| Compound | System | Method | Remark | Log10 of the rate constant of crossing the barrier in s⁻¹ (from the adsorbed state, 100 °C) | Log10 of the rate constant of crossing the barrier in s⁻¹ (from the adsorbed state, 200 °C) | Log10 of the rate constant of crossing the barrier in s⁻¹ (from the adsorbed state, 300 °C) | Log10 of the rate constant of crossing the barrier in s⁻¹ (from the adsorbed state, 400 °C) |
|---|---|---|---|---|---|---|---|
| α-cristobalite SiO2(101) with 4.9 single silanols per nm² | reaction In-O-H* + SiH3(NiPr2) → In-O-SiH3* + HNiPr2 (next cycle's ligand exchange; following O-H* + InMe3 → O-InMe2* + CH4 and then O-InMe2* + H2O → O-InMe(OH)* + CH4 and then O-InMe(OH)* + H2O → O-In(OH)2* + CH4; the grafted In is bonded to one O and one OH of the surface), 1.63 nm² cell | transition-state theory on HSE06-D3(BJ)//r²SCAN+rVV10 with a ωB97M-V cluster correction | r2SCAN+rVV10 missed its lab check on barriers; a barrierless path may exist; a lower path may exist; the starting surface has a lower form | 11.5 | 11.7 | 11.8 | 12.0 |